First-principles data

Within PBE0-D3(BJ)//ωB97X-D3(BJ), gaseous Zr(NMe2)3 (name: tris(dimethylamido)zirconium) (remark: not checked against measurements; more diffuse functions might bind the anion more) is found to have an adiabatic EA of 0.08 eV and a vertical photodetachment energy of the anion of 0.04 eV.